When the (11-20) surface of MnFe2Ni (space group P3m1) (4.9 Å film) is calculated with r²SCAN, the theoretical band-gap energy is 0.00 eV.

When the (11-20) Cu3Sn surface (space group P63/mmc) (5.5 Å film) is calculated with HSE06, the theoretical band-gap energy is 0.00 eV. When bulk Cu3Sn (phase not stated) is measured, the band gap is 0 eV (a metal, no gap).

We ran PBEsol on the (0001) corundum-type Ga2O3 surface (9.0 Å film) and found that its theoretical band-gap energy is 2.87 eV. When bulk Ga2O3 (α, corundum, R-3c) is measured, the band gap is 5.1 eV.

When AgBC4N4 (space group P-43m) is calculated with GW (G0W0 from r2SCAN), the theoretical band-gap energy is 7.58 eV.

We ran HSE06 on the (100) Ga3Al2Sb5 surface (space group C2) (4.8 Å film) and found that its theoretical band-gap energy is 0.18 eV. In experiments on Al0.4Ga0.6Sb (alloy, F-43m), the band gap is 1.16 eV (300 K, cast ingot, p-type 8.6e17 to 2.8e18 cm-3, optical).

We ran r²SCAN on the (11-20) Zr2GaC surface (space group R3m) (6.6 Å film) and found that its theoretical band-gap energy is 0.00 eV.

When Fe3Ga2 (space group R-3m) is calculated with PBEsol+DMFT, the theoretical band-gap energy is 0.00 eV.

When the (100) WMo2Al8 surface (space group C2/m) (4.5 Å film) is calculated with HSE06, the theoretical band-gap energy is 0.00 eV.

When Ta3RhPt2 (space group P4/mmm) is calculated with HISS, the theoretical band-gap energy is 0.00 eV.

When Li2Bi2ZrO4Se2 (space group I4/mmm) is calculated with HSE06, the theoretical band-gap energy is 2.40 eV.

We ran HSE06 on the (11-20) FrNbF6 surface (space group R-3) (8.1 Å film) and found that its theoretical band-gap energy is 7.63 eV.

When the (10-10) CaCuBi surface (space group P63mc) (15.9 Å film) is calculated with HSE06 (remark: doubtful), the theoretical band-gap energy is 0.22 eV.

When the (010) La5IrGa2 surface (space group Pbam) (18.1 Å film) is calculated with HSE06, the theoretical band-gap energy is 0.00 eV.

When the (100) NiZrP2 surface (space group P4/nmm) (3.6 Å film) is calculated with PBEsol, the theoretical band-gap energy is 0.00 eV.

When the (11-20) InAu2Sb surface (space group P-6m2) (4.3 Å film) is calculated with sX-LDA, the theoretical band-gap energy is 0.00 eV.

We ran r²SCAN on Rb3RhF6 (space group P-3m1) and found that its theoretical band-gap energy is 2.81 eV.

We ran HISS+SOC on an isolated sheet of Bi2S2Te (space group R-3m) (2 layers) and found that its theoretical band-gap energy is 0.66 eV.

When the (001) BaMoO4 surface (space group P21/m) (22.4 Å film) is calculated with HISS+SOC, the theoretical band-gap energy is 6.42 eV. In experiments on bulk BaMoO4 (scheelite, I41/a), the optical gap is 4.3 eV (powder, solid-state synthesis at 900 C, crystallite size 154 nm, UV-Vis absorption).

When SrS (space group P63/mmc) is calculated with r²SCAN (remark: doubtful: two programs disagree under PBEsol), the theoretical band-gap energy is 2.46 eV. Experimentally, SrS (Fm-3m) has a band gap of 4.1 eV (298 K).

We ran HSE06 on a thin (110)-oriented layer of Zr4NS (about 8 Å thick ({100} on the underlying tetragonal axes)) and found that its theoretical band-gap energy is 0.00 eV.

When NaLiSeO4 (space group I-4) is calculated with TASK, the theoretical band-gap energy is 6.41 eV.

We ran BEEF-vdW on the (100) Cd2Hg2ZnTe5 surface (space group I-4m2) (4.5 Å film) and found that its theoretical band-gap energy is 1.45 eV.

We ran vdW-DF-C09 on the (010) surface of Ba2CaAg2S4 (space group C2/m) (6.1 Å film) (remark: doubtful: the gap is so narrow that the bands may be crossed or inverted) and found that its theoretical band-gap energy is 0.05 eV.

When FeCuO3 (space group R-3) is calculated with PBEsol (remark: not the ground state), the theoretical band-gap energy is 0.00 eV.